Relaxed structures from a DFT study of an adlayer of CH3O on Co/Si-terminated CoSi2(110)

They can include metastable forms and reference structures, such as a clean host or a free molecule. Learned potentials proposed many of the starting structures, and made any amorphous part.

A slab (C15Co30H45O15Si60), relaxed in rev-vdW-DF2 with the first 54 atoms held:
165
Lattice="11.3475 0 0 -3.7825 10.6985 0 0 0 25" pbc="T T F"
Co 0 0 6
Si 6.935 0.446 6
Si 9.456 1.337 6
Co 5.043 1.783 6
Si 0.63 2.229 6
Si 3.152 3.12 6
Co -1.261 3.566 6
Si 5.674 4.012 6
Si 8.195 4.904 6
Co 3.783 5.349 6
Si -0.63 5.795 6
Si 1.891 6.687 6
Co -2.522 7.132 6
Si 4.413 7.578 6
Si 6.935 8.47 6
Co 2.522 8.915 6
Si -1.891 9.361 6
Si 0.63 10.253 6
Si 1.261 0.446 7.891
Co 8.195 0.892 7.891
Si 3.783 1.337 7.891
Si 6.304 2.229 7.891
Co 1.891 2.675 7.891
Si 8.826 3.12 7.891
Si 0 4.012 7.891
Co 6.935 4.458 7.891
Si 2.522 4.904 7.891
Si 5.043 5.795 7.891
Co 0.63 6.241 7.891
Si 7.565 6.687 7.891
Si -1.261 7.578 7.891
Co 5.674 8.024 7.891
Si 1.261 8.47 7.891
Si 3.782 9.361 7.891
Co -0.63 9.807 7.891
Si 6.304 10.253 7.891
Co 0 0 9.783
Si 6.935 0.446 9.783
Si 9.456 1.337 9.783
Co 5.043 1.783 9.783
Si 0.63 2.229 9.783
Si 3.152 3.12 9.783
Co -1.261 3.566 9.783
Si 5.674 4.012 9.783
Si 8.195 4.904 9.783
Co 3.783 5.349 9.783
Si -0.63 5.795 9.783
Si 1.891 6.687 9.783
Co -2.522 7.132 9.783
Si 4.413 7.578 9.783
Si 6.935 8.47 9.783
Co 2.522 8.915 9.783
Si -1.891 9.361 9.783
Si 0.63 10.253 9.783
Si 8.754 3.171 11.579
Si 0.014 4.047 11.57
Co 6.936 4.495 11.619
Si -1.254 7.603 11.612
Co 5.703 7.962 11.606
Si 3.828 9.397 11.594
Si 6.272 10.184 11.552
Si 1.209 0.476 11.729
Si 3.759 1.382 11.668
Si 6.366 2.188 11.651
Si 2.49 4.961 11.706
Si 5.011 5.762 11.724
Si 7.641 6.657 11.713
Si 1.28 8.442 11.729
Co -0.689 9.821 11.679
Co 8.304 0.91 11.818
Co 1.827 2.704 11.809
Co 0.451 6.19 12.236
Co -1.428 4.213 13.309
Si 7.078 8.434 13.333
Si 0.841 10.344 13.279
Co 10.997 0.159 13.405
Si 5.682 4.005 13.383
Si 4.461 7.541 13.394
Co 5.185 1.81 13.511
Si 3.268 3.134 13.456
Co 2.724 9.045 13.469
Si 9.349 1.958 13.607
Si 0.337 2.47 13.582
Si 2.043 6.896 13.636
Co -2.374 7.222 13.553
Co 3.696 5.343 13.694
Si -1.973 9.514 13.662
Si -0.17 5.64 14.452
O 5.863 7.856 14.58
O -0.326 9.873 14.56
Si 8.435 5.138 14.668
O 3.463 2.099 14.801
O 6.699 4.648 14.752
Si 6.634 1.177 15.02
O 1.701 7.902 15.004
O -2.78 10.325 15.011
O 3.403 10.26 14.986
O 8.275 1.926 15.116
O -1.032 7.017 15.052
O 0.873 2.62 15.157
H 5.458 10.233 15.252
O 3.803 5.516 15.662
O 0.79 5.331 15.771
C 4.536 10.001 15.816
H 4.425 0.396 15.913
H -0.405 1.197 15.92
H 5.169 3.901 15.857
H 7.092 6.871 15.907
C 6.089 7.308 15.895
C -0.033 10.245 15.927
C 6.181 4.231 16.046
H 5.313 6.549 16.011
H 8.04 8.578 16.003
H 4.516 8.957 16.096
C 3.357 2.523 16.173
H 9.57 3.091 16.235
H 2.833 3.474 16.21
H 3.374 7.563 16.174
C -3.297 9.659 16.163
C 0.371 1.887 16.26
O 8.646 5.195 16.32
C 2.335 7.876 16.274
C 8.862 2.296 16.438
H 6.787 3.432 16.442
C -1.003 7.475 16.401
H -1.365 8.492 16.426
H 0.438 9.412 16.443
H 7.035 10.009 16.374
H -0.961 10.537 16.419
O 6.191 1.375 16.616
H 4.351 2.579 16.623
H 1.167 1.288 16.714
H 2.795 1.777 16.734
H 6.164 5.073 16.729
H 6.021 8.086 16.665
H 2.279 8.879 16.712
H 4.493 10.595 16.735
H 0.019 7.45 16.774
H 9.336 1.424 16.878
H 1.834 7.153 16.928
H -0.05 2.535 17.034
C 3.672 5.4 17.039
H -1.634 6.861 17.039
H 8.075 2.637 17.099
H -0.618 4.461 17.081
C 0.395 4.871 17.065
H -2.686 9.883 17.055
H 1.085 4.089 17.397
H 2.629 5.333 17.369
H 4.194 4.525 17.481
H 4.102 6.286 17.568
C 8.319 5.299 17.702
H 0.443 5.695 17.799
C 6.281 0.802 17.908
H 7.697 6.19 17.897
H 2.516 10.4 17.877
H 7.801 4.402 18.066
H 9.247 5.361 18.286
H 7.184 1.156 18.436
H 5.396 1.115 18.487
H 9.928 0.745 18.849
O 9.857 2.838 18.769
H 0.065 1.588 19.379
C 10.292 1.694 19.358
H 9.968 1.584 20.424

A slab (C15Co30H45O15Si60), relaxed in rev-vdW-DF2 with the first 54 atoms held:
165
Lattice="11.3475 0 0 -3.7825 10.6985 0 0 0 25" pbc="T T F"
Co 0 0 6
Si 6.935 0.446 6
Si 9.456 1.337 6
Co 5.043 1.783 6
Si 0.63 2.229 6
Si 3.152 3.12 6
Co -1.261 3.566 6
Si 5.674 4.012 6
Si 8.195 4.904 6
Co 3.783 5.349 6
Si -0.63 5.795 6
Si 1.891 6.687 6
Co -2.522 7.132 6
Si 4.413 7.578 6
Si 6.935 8.47 6
Co 2.522 8.915 6
Si -1.891 9.361 6
Si 0.63 10.253 6
Si 1.261 0.446 7.891
Co 8.195 0.892 7.891
Si 3.783 1.337 7.891
Si 6.304 2.229 7.891
Co 1.891 2.675 7.891
Si 8.826 3.12 7.891
Si 0 4.012 7.891
Co 6.935 4.458 7.891
Si 2.522 4.904 7.891
Si 5.043 5.795 7.891
Co 0.63 6.241 7.891
Si 7.565 6.687 7.891
Si -1.261 7.578 7.891
Co 5.674 8.024 7.891
Si 1.261 8.47 7.891
Si 3.782 9.361 7.891
Co -0.63 9.807 7.891
Si 6.304 10.253 7.891
Co 0 0 9.783
Si 6.935 0.446 9.783
Si 9.456 1.337 9.783
Co 5.043 1.783 9.783
Si 0.63 2.229 9.783
Si 3.152 3.12 9.783
Co -1.261 3.566 9.783
Si 5.674 4.012 9.783
Si 8.195 4.904 9.783
Co 3.783 5.349 9.783
Si -0.63 5.795 9.783
Si 1.891 6.687 9.783
Co -2.522 7.132 9.783
Si 4.413 7.578 9.783
Si 6.935 8.47 9.783
Co 2.522 8.915 9.783
Si -1.891 9.361 9.783
Si 0.63 10.253 9.783
Si 1.308 0.501 11.542
Si 2.374 4.828 11.475
Si 3.932 9.376 11.493
Co 8.204 0.853 11.624
Si 6.349 2.161 11.615
Co 1.896 2.66 11.647
Si -1.167 7.641 11.601
Si 3.859 1.466 11.704
Si 8.699 3.155 11.68
Si -0.022 3.895 11.69
Si 4.982 5.908 11.715
Si 7.552 6.564 11.691
Si 1.297 8.626 11.683
Si 6.413 10.336 11.706
Co -0.624 9.92 11.807
Co 0.812 6.374 11.946
Co 5.773 8.062 11.854
Co 6.665 4.39 12.172
Co 3.297 5.71 13.226
Si 9.507 1.345 13.306
Si -0.755 5.68 13.301
Co 2.726 9.508 13.315
Co 0.324 1.377 13.404
Si 3.076 3.235 13.432
Co -2.438 7.168 13.369
Co 5.213 2.187 13.481
Co 10.045 3.57 13.536
Si 4.253 7.784 13.537
Si 7.088 8.71 13.529
Si -1.943 9.552 13.549
Si 0.778 10.472 13.536
Si 8.142 4.884 13.744
Si 1.821 7.443 13.833
Si 5.118 4.527 13.9
O 1.405 0.159 14.6
O -1.342 8.316 14.601
O 3.532 2.093 14.673
O 1.826 3.852 14.672
Si 0.34 3.015 14.81
O 7.873 6.196 14.809
O 8.87 0.663 14.864
Si 7.181 0.054 14.988
O 8.578 3.794 15.097
O 4.842 7.769 15.124
O 0.189 10.313 15.109
O 6.429 1.586 15.178
O 7.111 8.998 15.191
H 2.713 5.544 15.328
O 1.103 7.387 15.41
O 5.088 4.74 15.616
C 1.98 4.818 15.694
H 0.999 5.272 15.803
H 10.635 0.801 15.872
H 6.309 6.761 15.947
C 1.496 0.099 16.029
C 9.612 1.116 16.025
C -1.514 7.967 15.956
H 9.531 2.188 16.06
C 3.488 2.295 16.078
H 6.632 3.358 16.146
C 7.25 6.237 16.071
H -1.242 6.912 16.05
H 3.123 8.239 16.149
H 3.652 6.543 16.245
C 3.984 7.576 16.213
H 1.619 9.322 16.181
H 2.525 0.216 16.331
H 4.038 3.182 16.345
C 9.112 4.276 16.339
H 9.414 5.325 16.273
H -2.549 8.095 16.265
C 0.904 10.135 16.288
C 6.641 2.303 16.393
H 2.454 2.373 16.411
H 7.066 5.224 16.402
H 5.482 9.459 16.399
H -2.65 9.85 16.391
H 0.91 0.905 16.463
O 0.389 2.827 16.49
C 6.51 9.121 16.464
H 5.227 0.335 16.592
H 3.938 1.447 16.581
H 9.993 3.705 16.599
H 2.303 4.361 16.632
H -0.865 8.566 16.595
O 3.684 10.325 16.596
H 7.891 6.718 16.823
C 1.142 7.117 16.792
H 9.194 0.671 16.925
H 7.595 2.046 16.861
C 4.982 4.883 17.014
H 6.53 8.177 17.017
H 5.838 2.08 17.115
H 8.376 4.156 17.148
H 0.3 6.468 17.088
H 2.062 6.622 17.132
H 7.081 9.838 17.068
H 0.203 9.903 17.112
H 4.515 7.791 17.154
H 3.934 4.845 17.35
H 5.386 5.839 17.364
H 1.044 8.037 17.385
H 5.522 4.084 17.55
C 0.469 3.199 17.837
C 3.357 10.218 17.942
H 0.356 4.289 17.977
H 2.713 9.341 18.141
H 6.622 0.416 18.329
H 1.444 2.897 18.263
H -0.326 2.692 18.415
H 4.285 10.083 18.533

A slab (C16Co30H48O16Si60), relaxed in rev-vdW-DF2 with the first 54 atoms held:
170
Lattice="11.3475 0 0 -3.7825 10.6985 0 0 0 25" pbc="T T F"
Co 0 0 6
Si 6.935 0.446 6
Si 9.456 1.337 6
Co 5.043 1.783 6
Si 0.63 2.229 6
Si 3.152 3.12 6
Co -1.261 3.566 6
Si 5.674 4.012 6
Si 8.195 4.904 6
Co 3.783 5.349 6
Si -0.63 5.795 6
Si 1.891 6.687 6
Co -2.522 7.132 6
Si 4.413 7.578 6
Si 6.935 8.47 6
Co 2.522 8.915 6
Si -1.891 9.361 6
Si 0.63 10.253 6
Si 1.261 0.446 7.891
Co 8.195 0.892 7.891
Si 3.783 1.337 7.891
Si 6.304 2.229 7.891
Co 1.891 2.675 7.891
Si 8.826 3.12 7.891
Si 0 4.012 7.891
Co 6.935 4.458 7.891
Si 2.522 4.904 7.891
Si 5.043 5.795 7.891
Co 0.63 6.241 7.891
Si 7.565 6.687 7.891
Si -1.261 7.578 7.891
Co 5.674 8.024 7.891
Si 1.261 8.47 7.891
Si 3.782 9.361 7.891
Co -0.63 9.807 7.891
Si 6.304 10.253 7.891
Co 0 0 9.783
Si 6.935 0.446 9.783
Si 9.456 1.337 9.783
Co 5.043 1.783 9.783
Si 0.63 2.229 9.783
Si 3.152 3.12 9.783
Co -1.261 3.566 9.783
Si 5.674 4.012 9.783
Si 8.195 4.904 9.783
Co 3.783 5.349 9.783
Si -0.63 5.795 9.783
Si 1.891 6.687 9.783
Co -2.522 7.132 9.783
Si 4.413 7.578 9.783
Si 6.935 8.47 9.783
Co 2.522 8.915 9.783
Si -1.891 9.361 9.783
Si 0.63 10.253 9.783
Si 0.08 3.996 11.568
Co 6.965 4.409 11.598
Si 7.566 6.687 11.65
Si 1.254 0.672 11.703
Si 3.828 1.323 11.748
Si 6.256 2.266 11.738
Co 2.076 2.861 11.72
Si 8.901 3.091 11.666
Si 5.112 5.809 11.66
Si -1.356 7.664 11.696
Co 5.68 8.019 11.686
Si 1.207 8.492 11.651
Si 3.781 9.233 11.669
Co -0.73 9.862 11.664
Si 6.392 10.199 11.688
Co 8.286 0.875 11.773
Si 2.6 5.131 11.786
Co 0.522 6.254 11.817
Si 6.79 0.396 13.239
Si -0.892 5.578 13.341
Co -0.129 2.562 13.376
Co 3.801 6.647 13.358
Si 7.052 8.572 13.432
Si 3.511 3.165 13.468
Si 7.786 4.968 13.514
Co 2.49 8.975 13.511
Si 0.476 10.111 13.486
Si 9.684 1.03 13.571
Co 8.778 7.01 13.584
Si 1.634 6.847 13.671
Co -3.392 10.685 13.66
Co 5.036 1.484 13.913
O 8.24 3.61 14.408
O -0.571 4.297 14.47
Si 4.679 5.023 14.503
O 6.436 5.378 14.677
O 2.296 3.031 14.813
O -0.478 9.501 14.932
O 8.945 0.517 15.036
O 5.882 8.384 15.007
Si 1.081 1.678 15.099
H 7.436 1.925 15.192
O 0.868 6.715 15.214
Si 4.284 7.697 15.167
H 6.411 3.332 15.346
H 2.606 5.005 15.273
C 7.444 2.999 15.374
O 3.183 8.933 15.442
H 0.992 4.414 15.52
O -2.319 7.947 15.538
Si -2.223 9.729 15.456
C 2.027 4.166 15.646
H 9.407 5.258 15.656
O 5.029 1.622 15.823
C -1.165 4.5 15.755
H 7.662 6.558 15.767
O 2.334 0.819 15.937
H 1.179 8.822 15.864
H 6.608 0.131 15.991
C 6.926 5.789 15.983
H 7.004 9.752 15.97
H 9.648 2.096 16.145
H 9.733 3.589 16.123
O 4.621 4.46 16.099
C 0.399 9.531 16.088
C 6.378 8.908 16.241
H 0.779 10.55 16.179
C 9.343 1.069 16.279
H -0.803 6.814 16.325
O 0.369 2.37 16.445
H 7.853 3.18 16.384
H -0.417 4.838 16.481
H 7.357 4.94 16.522
H 2.516 6.562 16.484
C 1.428 6.651 16.516
C 3.136 9.907 16.474
H 6.107 6.214 16.558
H 10.194 0.54 16.717
H 2.269 3.936 16.683
C -1.701 7.309 16.668
O 4.48 7.222 16.797
H 6.93 8.14 16.779
H 5.569 9.279 16.859
H 8.508 1.046 16.991
C 5.673 1.867 17.027
H -0.156 9.239 16.984
H 4.102 10.029 16.95
H 6.691 1.449 17.117
H 3.179 2.246 17.142
H 1.027 5.786 17.067
H 8.962 6.577 17.125
H 1.169 7.537 17.108
C 2.746 1.252 17.243
H 5.793 2.937 17.236
O -2.5 9.877 17.163
H 2.411 9.628 17.252
H -1.442 8.03 17.444
C 4.34 4.651 17.455
H 3.504 0.569 17.623
H 3.484 5.313 17.629
C 0.103 2.516 17.803
H 1.917 1.239 17.946
H 5.12 1.432 17.888
H -0.865 3.038 17.941
H 4.108 3.682 17.924
H 5.212 5.067 17.991
C 4.191 7.643 18.109
H 0.028 1.549 18.329
H 0.879 3.124 18.306
H 3.109 7.776 18.277
C -3.09 9.436 18.347
H 8.107 8.343 18.418
H 4.695 8.588 18.377
H 7.27 9.913 18.5
H 4.551 6.875 18.814
H -2.445 9.736 19.197

A slab (C16Co30H48O16Si60), relaxed in rev-vdW-DF2 with the first 54 atoms held:
170
Lattice="11.3475 0 0 -3.7825 10.6985 0 0 0 25" pbc="T T F"
Co 0 0 6
Si 6.935 0.446 6
Si 9.456 1.337 6
Co 5.043 1.783 6
Si 0.63 2.229 6
Si 3.152 3.12 6
Co -1.261 3.566 6
Si 5.674 4.012 6
Si 8.195 4.904 6
Co 3.783 5.349 6
Si -0.63 5.795 6
Si 1.891 6.687 6
Co -2.522 7.132 6
Si 4.413 7.578 6
Si 6.935 8.47 6
Co 2.522 8.915 6
Si -1.891 9.361 6
Si 0.63 10.253 6
Si 1.261 0.446 7.891
Co 8.195 0.892 7.891
Si 3.783 1.337 7.891
Si 6.304 2.229 7.891
Co 1.891 2.675 7.891
Si 8.826 3.12 7.891
Si 0 4.012 7.891
Co 6.935 4.458 7.891
Si 2.522 4.904 7.891
Si 5.043 5.795 7.891
Co 0.63 6.241 7.891
Si 7.565 6.687 7.891
Si -1.261 7.578 7.891
Co 5.674 8.024 7.891
Si 1.261 8.47 7.891
Si 3.782 9.361 7.891
Co -0.63 9.807 7.891
Si 6.304 10.253 7.891
Co 0 0 9.783
Si 6.935 0.446 9.783
Si 9.456 1.337 9.783
Co 5.043 1.783 9.783
Si 0.63 2.229 9.783
Si 3.152 3.12 9.783
Co -1.261 3.566 9.783
Si 5.674 4.012 9.783
Si 8.195 4.904 9.783
Co 3.783 5.349 9.783
Si -0.63 5.795 9.783
Si 1.891 6.687 9.783
Co -2.522 7.132 9.783
Si 4.413 7.578 9.783
Si 6.935 8.47 9.783
Co 2.522 8.915 9.783
Si -1.891 9.361 9.783
Si 0.63 10.253 9.783
Si -1.234 7.645 11.544
Si 3.636 1.391 11.614
Si 6.723 2.004 11.622
Co 7.055 4.261 11.609
Si 5.23 5.733 11.584
Si 7.609 6.66 11.646
Si 3.888 9.452 11.617
Co -0.591 9.837 11.592
Si 1.267 0.526 11.695
Co 1.849 2.779 11.657
Si 0.013 4.025 11.69
Si 2.491 5.1 11.711
Co 5.709 8.004 11.677
Si 6.374 10.253 11.683
Si 9.02 2.949 11.802
Si 1.331 8.484 11.781
Co 0.484 6.257 12.106
Co 8.522 0.827 12.701
Co 5.152 2.209 13.099
Co -0.523 2.234 13.167
Si 0.915 10.53 13.152
Si 3.251 3.537 13.316
Si 8.274 4.98 13.277
Si 7.254 8.502 13.332
Co 4.052 5.77 13.441
Co -2.271 7.07 13.394
Co 0.123 0.009 13.543
Co 2.799 9.2 13.473
Si -0.753 5.201 13.736
Si 2.067 6.87 13.68
Si 6.688 0.9 14.089
Si 5.403 4.124 14.332
O -0.206 9.902 14.459
O 7.146 4.71 14.613
Si 9.377 1.557 14.719
O 2.08 3.563 14.713
Si 0.948 2.162 14.826
O 6.284 8.01 14.874
Si -1.999 9.986 14.935
O 2.356 1.139 14.986
Si 4.694 7.181 15.011
O -1.927 8.181 15.073
O -0.344 4.71 15.276
O 1.394 6.745 15.254
O 3.724 8.575 15.288
H 4.374 1.074 15.357
H 0.508 8.289 15.443
H 1.591 9.685 15.401
H 7.992 6.353 15.462
C 0.559 9.358 15.541
O 8.843 2.85 15.641
H 3.1 5.049 15.657
O 6.64 0.88 15.777
C 3.471 1.441 15.835
C 7.39 5.505 15.787
O 9.596 0.391 15.91
H 3.626 2.501 15.915
C 2.357 4.295 15.922
H -0.746 6.742 15.889
H 7.356 9.424 15.891
O 5.246 3.717 15.992
C 6.754 8.553 16.125
H 1.424 4.737 16.22
H 6.434 5.842 16.169
C -1.443 7.5 16.23
O 0.531 2.265 16.445
H 7.898 4.91 16.537
H 0.168 9.724 16.496
C -0.834 4.682 16.596
C 1.773 6.927 16.601
C 3.646 9.185 16.582
H 4.259 10.079 16.578
O -2.063 10.219 16.64
H 7.138 3.111 16.729
H 2.729 3.64 16.701
H 9.52 5.102 16.683
O 4.859 6.702 16.659
H 7.324 7.797 16.672
H 5.907 8.887 16.708
H 3.317 0.979 16.814
H 2.828 6.715 16.789
H -2.267 7.043 16.795
H 2.617 9.45 16.79
C 8.167 2.787 16.879
H -0.844 3.653 16.937
H 1.559 7.945 16.949
H -0.917 8.154 16.919
C 6.048 0.92 17.047
H 5.227 0.204 17.159
H 1.177 6.266 17.245
C 10.003 0.51 17.258
H 8.154 1.789 17.301
H 5.661 1.91 17.268
C 4.96 4.011 17.332
H -0.178 5.264 17.264
H 11.002 0.083 17.374
H 4.27 4.848 17.44
H 3.932 8.483 17.36
H 10.04 1.543 17.604
H 8.664 3.442 17.62
C 1.067 2.376 17.743
H 6.794 0.664 17.82
H 2.078 1.958 17.833
H 4.487 3.135 17.817
H 5.882 4.234 17.899
H 5.516 10.654 17.91
C 5.276 6.887 17.995
C -2.08 9.749 17.958
H 1.092 3.428 18.075
H -2.713 8.856 18.105
H 6.218 6.342 18.191
H 5.447 7.939 18.272
H -1.06 9.502 18.32
H 0.42 1.832 18.449
H -2.468 10.541 18.619
H 4.507 6.483 18.677

A slab (C16Co30H48O16Si60), relaxed in rev-vdW-DF2 with the first 54 atoms held:
170
Lattice="11.3475 0 0 -3.7825 10.6985 0 0 0 25" pbc="T T F"
Co 0 0 6
Si 6.935 0.446 6
Si 9.456 1.337 6
Co 5.043 1.783 6
Si 0.63 2.229 6
Si 3.152 3.12 6
Co -1.261 3.566 6
Si 5.674 4.012 6
Si 8.195 4.904 6
Co 3.783 5.349 6
Si -0.63 5.795 6
Si 1.891 6.687 6
Co -2.522 7.132 6
Si 4.413 7.578 6
Si 6.935 8.47 6
Co 2.522 8.915 6
Si -1.891 9.361 6
Si 0.63 10.253 6
Si 1.261 0.446 7.891
Co 8.195 0.892 7.891
Si 3.783 1.337 7.891
Si 6.304 2.229 7.891
Co 1.891 2.675 7.891
Si 8.826 3.12 7.891
Si 0 4.012 7.891
Co 6.935 4.458 7.891
Si 2.522 4.904 7.891
Si 5.043 5.795 7.891
Co 0.63 6.241 7.891
Si 7.565 6.687 7.891
Si -1.261 7.578 7.891
Co 5.674 8.024 7.891
Si 1.261 8.47 7.891
Si 3.782 9.361 7.891
Co -0.63 9.807 7.891
Si 6.304 10.253 7.891
Co 0 0 9.783
Si 6.935 0.446 9.783
Si 9.456 1.337 9.783
Co 5.043 1.783 9.783
Si 0.63 2.229 9.783
Si 3.152 3.12 9.783
Co -1.261 3.566 9.783
Si 5.674 4.012 9.783
Si 8.195 4.904 9.783
Co 3.783 5.349 9.783
Si -0.63 5.795 9.783
Si 1.891 6.687 9.783
Co -2.522 7.132 9.783
Si 4.413 7.578 9.783
Si 6.935 8.47 9.783
Co 2.522 8.915 9.783
Si -1.891 9.361 9.783
Si 0.63 10.253 9.783
Si 5.195 5.862 11.538
Co 1.867 2.722 11.611
Si 8.899 3.075 11.615
Si -1.244 7.672 11.596
Si 1.213 8.397 11.63
Si 3.938 9.424 11.572
Co -0.678 9.822 11.643
Si 1.289 0.489 11.691
Si 3.745 1.34 11.658
Si 6.336 2.158 11.66
Si 2.387 5.023 11.659
Si 7.626 6.628 11.685
Co 5.822 8.085 11.679
Si -0.092 3.882 11.824
Co 6.924 4.367 11.835
Si 6.454 10.326 11.789
Co 0.312 6.086 12.139
Co 8.374 0.962 12.181
Co -0.396 1.721 12.818
Si 3.25 3.433 13.217
Si 8.525 4.821 13.291
Co 3.957 5.87 13.345
Si 7.647 8.541 13.306
Co 2.657 8.853 13.294
Co 5.001 1.851 13.422
Si 0.684 10.114 13.373
Si 1.948 6.786 13.478
Co -2.114 6.887 13.454
Si 6.874 0.476 13.771
Si 5.382 4.215 13.869
Co -1.525 9.087 14.117
Si 9.262 1.818 14.164
Si -0.371 5.996 14.373
O 8.701 3.48 14.53
O 6.254 8.383 14.493
Si 0.881 1.887 14.585
O 2.08 3.303 14.577
O 2.064 0.669 14.802
O 3.561 9.841 14.792
H 6.544 10.382 14.82
Si 5.239 6.92 14.873
O 6.365 1.57 15.006
H 3.792 1.832 15.094
O 1.021 6.82 15.136
C 6.358 9.486 15.421
O 5.127 3.798 15.548
O -0.433 4.732 15.458
H 2.92 4.939 15.461
O 6.55 6.09 15.497
C 3.186 1.047 15.595
H 3.811 0.171 15.742
O 8.945 1.271 15.697
H 7.038 3.84 15.666
C 8.11 3.838 15.795
C 2.366 4.047 15.78
H 2.55 8.397 15.764
H 8.41 6.817 15.948
C 2.728 9.45 15.889
H 5.402 9.568 15.924
H 1.771 9.975 15.898
H 8.481 4.825 16.031
H 7.206 9.342 16.096
O 0.364 2.141 16.16
H 1.418 4.311 16.218
O 4.481 7.454 16.274
C 6.215 1.516 16.424
C 7.436 6.671 16.431
H 2.97 3.444 16.454
H 2.538 6.644 16.534
C 1.458 6.815 16.521
H 2.887 1.432 16.579
H 8.407 3.127 16.555
Si -1.337 8.839 16.567
H 5.181 1.283 16.702
C 5.076 4.327 16.846
C -0.736 4.557 16.833
H 7.089 7.639 16.802
H 3.254 9.6 16.845
H 6.875 0.767 16.853
H 6.478 2.475 16.865
H 4.436 5.217 16.912
H 10.358 0.539 17.027
C 9.353 0.969 16.997
H -1.164 3.566 16.966
H 1.206 7.779 16.971
H 0.941 6.031 17.061
H 6.071 4.59 17.241
H -1.411 5.336 17.191
H 7.562 6.013 17.311
O 0.048 9.516 17.332
H 8.649 0.244 17.442
O -1.33 7.357 17.424
O -2.6 9.662 17.367
C 0.846 1.99 17.486
H 4.656 3.552 17.516
H 0.172 4.571 17.462
H 9.343 1.867 17.643
C 4.752 7.603 17.648
H 1.201 0.968 17.657
H 1.647 2.707 17.727
H 5.308 8.534 17.858
H 5.33 6.761 18.061
H 0.02 2.195 18.186
H 3.789 7.653 18.189
H 3.228 0.484 18.452
C 0.105 10.298 18.505
C -3.195 9.378 18.617
H 1.142 10.654 18.64
C -0.834 7.2 18.741
H 7.175 9.889 18.669
H 0.24 7.445 18.814
H 7.979 8.299 18.758
H -0.967 6.147 19.042
H -0.174 9.726 19.408
H -1.37 7.823 19.475
H -2.581 9.748 19.459
